r2SCAN+SOC gives Y-site Zr (Zr(Y)) (16-fold site) in Zn2Cu7Y3 (C2/m, #12) (1 of 9 replaced) a density of states within about 0.4 eV of the Fermi level of 0.561 states/eV per atom. PBEsol predicts that Sb-site Sn (Sn(Sb)) in Mn2SrSb2 (P-3m1, #164) (1 of 12 replaced) (remark: doubtful) has a net spin moment of the cell of 0.111 μB and a largest spin moment on one atom of 3.797 μB. PBEsol gives a neutral Ga vacancy (4-fold site) in Ga2B5P6Sb (R3m) (42-atom cell) a density of states within about 0.4 eV of the Fermi level of 0.136 states/eV per atom. PET-OMat-S (machine-learned potential) gives Sc5Sb4Se (Immm, #71) (remark: without LO-TO splitting) a top optical phonon of 227 cm⁻¹. r²SCAN predicts that Cu5Zr3 (P4/mmm, #123) has a volume of 15.8 Å³ per atom. r²SCAN predicts that In-site Zn (Zn(In)) (site 1 of 3) in In6Rh (P4/mmm, #123) (4.17% Zn doping) has a lattice constant a of 4.560 Å, a lattice constant c of 7.948 Å, a mean distance from the doped site to its 12 nearest neighbours of 3.223 Å and a change in volume per atom of -1.518 %. HLE17 predicts that Ta-site Rh (Rh(Ta)) in M-TaGdO4 (1 of 4 replaced) (remark: doubtful) has a net spin moment of the cell of 26 μB and a largest spin moment on one atom of 6.664 μB. r2SCAN+D3(BJ) predicts that Se substituting for Cl in NaO2Cl (C2/c) (1 in 6) has a substitution energy of -1.70 eV. r²SCAN predicts that Zn-site Ga (Ga(Zn)) in Zn2CaNa2O4 (C2/m, #12) (1 of 6 replaced) has a lattice constant a of 11.15 Å, a lattice constant b of 3.355 Å, a lattice constant c of 8.175 Å, a mean distance from the doped site to its 4 nearest neighbours of 1.891 Å and a change in volume per atom of 1.197 %. PBEsol gives ZrHf5C3O2 (P1, #1) a density of states within about 0.4 eV of the Fermi level of 0.276 states/eV per atom, a shear modulus (Hill average) of 125.5 GPa, a Young's modulus (Hill average) of 313.8 GPa, an energy of mixing from Zr6C3O2 and Hf6C3O2 in the C2/m structure of -1.797 meV/atom, a Poisson's ratio (Hill average) of 0.250 and a longitudinal speed of sound in a polycrystal of 5.555 km/s. PBEsol predicts that a PoGa2Se4(100) slab (I4/m, #87) (film thickness 11.3 Å) has a surface energy of 0.30 J/m². HSE06 gives a SnAg2BeS4(100) slab (I-4, #82) (film thickness 14.1 Å) an electron affinity of 3.56 eV. PBEsol predicts that InGa4P3NSb (Cm) has a volume of 20.3 Å³ per atom. HISS predicts that a ZrScTe(100) slab (P4/nmm, #129) (film thickness 12.2 Å) (remark: doubtful: it includes the strain energy of another functional's geometry) has a surface energy of 1.09 J/m². r²SCAN predicts that a neutral In vacancy (V(In)) in In3Zr5 (P63/mcm, #193) (In-rich case, periodic cell with 32 atoms) has a defect formation energy of 3.00 eV. PET-OMat-S (machine-learned potential) gives Rh-site Pt (Pt(Rh)) in GaRh2Hf (I4/mmm, #139) (1 of 16 replaced) a substitution energy of 0.01 eV.